Calculated properties

| Crystal | Space group | System | Method | Remark | E_surf [J m-2] |
|---|---|---|---|---|---|
| rocksalt LaAs | Fm3̄m | (001)-oriented surface, slab thickness = 9.3 Å | r2SCAN | - | 0.64 |
| V2B3 | Cmcm | (001) surface, 7.5 Å film | PET-OMat-S (machine-learned potential) | - | 3.65 |
| Cs3HF2 | Immm | (001) surface, 19.2 Å film | PBEsol | - | 0.27 |
| KYS₂ | R3̄m | (112̄0)-oriented surface, slab thickness = 8.1 Å | r²SCAN+D3(BJ) | - | 0.88 |
| HfVN₂ | P6̄m2 | (112̄0)-oriented surface, slab thickness = 8.9 Å | LDA | doubtful: it includes the strain energy of another functional's geometry | 2.00 |
| chalcopyrite MgGeAs₂ | - | (110)-oriented surface, slab thickness = 4.2 Å | r2SCAN | doubtful: it includes the strain energy of another functional's geometry | 0.58 |
| Bi₃SbSe₂Te₄ | Cm | (010)-oriented surface, slab thickness = 4.3 Å | PBE | doubtful: it includes the strain energy of another functional's geometry | 0.29 |
| CaMgF4 | Cmmm | (010) surface, 14.3 Å film | PBE | - | 0.47 |
| IrNiSi₂ | Pmn2₁ | (100)-oriented surface, slab thickness = 3.5 Å | r2SCAN | doubtful: it includes the strain energy of another functional's geometry | 1.92 |
| NaZnSb | P4/nmm | (100)-oriented surface, slab thickness = 6.6 Å | r2SCAN | - | 0.45 |
| TiTaGe₂Si₂ | C2 | (100)-oriented surface, slab thickness = 4.3 Å | PET-OMAD-S (machine-learned potential) | - | 1.53 |
| MoNbAs2 | P-3m1 | (10-10) surface, 8.6 Å film | PET-MAD-S 1.6 (machine-learned potential) | - | 1.45 |
| rocksalt InN | - | (110)-oriented surface, slab thickness = 16.5 Å | r2SCAN | - | 1.82 |
| BN | F4̄3m | (110)-oriented surface, slab thickness = 12.7 Å | rSCAN | doubtful: it includes the strain energy of another functional's geometry | 3.01 |
| L12-ordered Fe₃Pt | - | (111)-oriented surface, slab thickness = 8.5 Å | revPBE | doubtful: it includes the strain energy of another functional's geometry | 1.88 |
| Ta₂O₅ | Pmmn | (010)-oriented surface, slab thickness = 19.7 Å | PET-OMat-S (machine-learned potential) | - | 0.63 |